DFT results

I2 Li5 N1 in Immm was studied in r2SCAN shifted to the HSE06 gap, where its absorption threshold for vertical transitions at α = 1 μm⁻¹ equals 3.70 eV, its theoretical energy difference ΔE (absorption onset minus band gap) equals 0.21 eV, its absorption threshold for vertical transitions at α = 10 μm⁻¹ equals 4.16 eV, its direct contribution to the absorption coefficient at 589 nm equals 0.00 per μm and its ideal PCE at 0.5 μm absorber thickness (direct transitions only) equals 0.6 %. LaAg2Zn in Fm-3m was studied in r²SCAN, where its Zn 3d electron count per atom (filled states) equals 10 and its Zn 3d-band center vs. EF (occupied states) equals -7.13 eV. As4 Hf1 Y2 Zr1 in P2/m was studied in r²SCAN, where its small-sphere absorption in water over the 400–700 nm range equals 13 μm²/μm³ and its small-sphere absorption in water over the 700–1350 nm range equals 13 μm²/μm³. K1 N3 U1 Zn1 in P2₁/m was studied in r²SCAN, where its modulus of the zinc nuclear quadrupole coupling e²Qq/h equals 29.6 MHz, its position of the highest-frequency peak in the zinc NQR spectrum equals 8.54 MHz, its zz component of the U electric-field-gradient tensor in its principal axis system equals 72.7 ×10²¹ V/m² and its EFG asymmetry parameter η at the U site equals 0.48.